## Mn3Zr3Ge2Si (P-62m, No. 189), (10-10) slab, d_slab = 11.3 Å
HSEsol results
remark: doubtful
work function φ: 3.55 eV